First-principles data

Calculations on Ca₄Pt₂FeNiN₂ in I4/mmm with MACE-MPA-0 (machine-learned potential) yield a bulk elastic modulus of 87 GPa.
Calculations on V2Al in I4/mmm with r²SCAN yield a lattice constant a of 3.113 angstrom, a unit-cell edge length c of 8.689 angstrom, a calculated density of 5.084 g cm⁻³ and a mean nearest-neighbour (NN) spacing of 2.566 angstrom.
With rev-vdW-DF2, we obtain for WMo₂Pt intermetallic in P4/mmm a cell volume per atom of 15.6 Å³ per atom.
With r²SCAN, we obtain for ScMo5 in C2/m (-0.75% biaxial strain in the (001) plane) a wavenumber of the lowest-lying optical phonon at the Brillouin zone centre (negative if imaginary) of 145.7 1/cm.
Calculations on TiNb₂Mo intermetallic in Fm-3m with DFT-LDA yield a cell volume per atom of 16.1 Å³ per atom.
Calculations on Mg₃RhGa₂ intermetallic in Immm (+2% uniaxial strain along [100]) with r²SCAN (remark: without LO-TO splitting) yield an ω_max(Γ) of 294 1/cm.
With r²SCAN, we obtain for calcium rhodium nickel silicide (CaRhNiSi₂) in I-4m2 (+2.4% uniaxial strain along [110], other dimensions held) a wavenumber of the lowest-lying optical phonon at the Brillouin zone centre (negative if imaginary) of 168.6 1/cm.
With vdW-DF2, we obtain for rubidium lithium oxide (RbLi₅O₆) in Imm2 a calculated E_gap of 1.55 eV.
Calculations on Ba₃La intermetallic in Pm-3m with r²SCAN (remark: doubtful) yield an average DOS within approximately ±0.2 eV of the Fermi level of 1.917 states/eV per atom.
Calculations on lutetium zirconium nitride (Lu₃Zr₂N₄) in P-3m1 with PET-OMAD-S (machine-learned potential) yield a bulk elastic modulus of 178 GPa.
With LAK, we obtain for Hf₄PtPd intermetallic in P4/mmm an average DOS within approximately ±0.2 eV of the Fermi level of 0.586 states/eV per atom.
Calculations on NbRuBi intermetallic in F-43m with PET-MAD-S 1.6 (machine-learned potential) yield a bulk elastic modulus of 166 GPa.
In experiments on Ta2O5 (orthorhombic), the density is 8.02 g/cm³ (theoretical density). With HSE, we obtain for tantalum oxide (Ta₂O₅) in Pbam a calculated density of 5.908 g cm⁻³, a mean nearest-neighbour (NN) spacing of 1.853 angstrom, a lattice constant a of 5.765 angstrom, a lattice parameter b of 11.97 angstrom, a unit-cell edge length c of 3.601 angstrom and a min. NN distance for Ta of 1.806 angstrom.
Calculations on BaCaCu₄Si₄N₂ in Cmmm with GGA-PBEsol yield an average DOS within approximately ±0.4 eV of the Fermi level of 0.298 states/eV per atom and a maximum phonon frequency at Γ (simulation cell) of 967.3 1/cm.
Calculations on MgCd₄SeTe₄ in R3m with rev-vdW-DF2 yield an average electron effective mass of 0.05 mₑ.
With GGA-PBEsol, we obtain for Zn₇S₅SeTe in R3m an E_f of -0.47 eV per atom.
Calculations on sodium lithium scandium selenide (NaLiSc₂Se₄) in I-4 with r²SCAN yield a cell volume per atom of 28.6 Å³ per atom.
Calculations on magnesium scandium iridium silicide (MgScIrSi) in F-43m with DFT-LDA yield a calculated E_g (direct) of 0.923 eV.
With MS2, we obtain for CaCuGeSi2 in I4mm a cell volume per atom of 17.4 Å³ per atom.
With SOGGA, we obtain for copper aluminum telluride (CuAlTe₂) in I-42d an E_f of -0.23 eV per atom.
With DFT-LDA, we obtain for cesium gold chloride (Cs₄AuCl₃) in Pm-3m an E_f of -1.63 eV per atom.
With r²SCAN, we obtain for cadmium mercury telluride (Cd₃HgTe₄) in Amm2 a cell volume per atom of 37.2 Å³ per atom.
Calculations on CuGePTe in R3m with WC yield an E_f of 0.09 eV per atom.
With SevenNet-l3i5 (machine-learned potential), we obtain for thallium tin lead bromide (Tl₂SnPbBr₆) in R3 a cell volume per atom of 39.9 Å³ per atom.
With GGA-PBEsol, we obtain for Mg₂Ge₂PBi₃ in C2 an E_f of 0.02 eV per atom.
Calculations on RbGaSbH in P3m1 with HSE yield a calculated E_g (direct) of 1.357 eV.
With HISS+SOC, we obtain for LiCaRuGa3 in R3m (-1.5% biaxial strain in the (0001) plane) an average DOS within approximately ±0.2 eV of the Fermi level of 0.364 states/eV per atom, an E(ε) − E(0) of 3.746 meV/atom and an average in-plane stress (tensile positive) of -2.407 GPa.
With PET-OMat-S (machine-learned potential), we obtain for Mn₃CoNi₂ intermetallic in P4/mmm a maximum phonon frequency at Γ (simulation cell) of 273.7 1/cm.
Calculations on magnesium hafnium oxide (Mg₆HfO₈) in Fm-3m with DD-RSH-CAM yield a calculated E_g (direct) of 8.177 eV.
With HSE, we obtain for rubidium iridium sulfide (RbIrS₂) in R-3m an E_f of -0.84 eV per atom.
With r²SCAN, we obtain for magnesium copper oxide (MgCuO₂) in Cmme (+1.5% uniaxial strain along [010]) an average DOS within approximately ±0.2 eV of the Fermi level of 0.256 states/eV per atom, an E(ε) − E(0) of 1.398 meV/atom and a uniaxial stress (+ tensile, − compressive) of 3.069 GPa.
With MGGAC, we obtain for defect chalcopyrite MnGa₂S₄ (-1.5% biaxial strain in the (001) plane) a total magnetic moment per atom of 0.71 μ_B/atom.